First-principles data

Pb₂Bi₂S₅ (lead bismuth sulfide) (space group P-3m1, No. 164), ordered, space group P-3m1, 0% unlike pairs / rev-vdW-DF2 / formation energy -0.4 eV per atom
intermetallic WRu₃ (space group Imm2, No. 44), [001] axis strained uniaxially by -1.5% / r2SCAN / longest center-to-vertex distance in the Ru coordination polyhedron 2.761 Å / average strain perpendicular to the loading direction 0.418 %
MnAl2 (space group P4/mmm) / optPBE-vdW / density of states within about 0.2 eV of the Fermi energy 0.526 states/eV per atom / average electron speed at the Fermi level 3.978 10⁵ m/s / spin polarization around the Fermi energy -12.21 % / G_VRH 70.97 GPa / Young's modulus (Voigt–Reuss–Hill average) 171.6 GPa / elastic modulus C11 222.0 GPa
intermetallic Pt₇Ag (space group Fm-3m, No. 225) / GFN1-xTB (tight binding) / frequency of the lowest Γ-point optical mode (negative values denote imaginary frequencies) 80.77 cm-1
intermetallic IrRh₆In (space group P4/mmm, No. 123) / r2SCAN / formation energy -0.1 eV per atom
intermetallic Mn₂Pt₃Pd₃ (space group P1, No. 1), lattice fixed to that of Mn₂Pt₃Ni₃ / PBEsol / calculated band gap 0.0 eV
YGaO₃ (yttrium gallium oxide) (space group P4mm, No. 99) / rev-vdW-DF2 / calculated band gap 2.9 eV
SiCl₂F₃At (space group Cmce, No. 64), at 0.5 GPa / r²SCAN+D3(BJ)-ATM / electron effective mass 1.33 mₑ